Computed values

* SnCd2Pb2Se5 in #2, ordered P-1 structure with 60% unlike-atom pairs: DFT-PBEsol crystal density 7.497 g/cc, mean NN distance 2.869 Å, unit cell dimension a 7.211 Å, cell parameter along the b axis 8.309 Å, c lattice constant 9.332 Å
* Eu2CN2O2 in #164: SevenNet-0 (machine-learned potential) heat of formation -1.68 eV per atom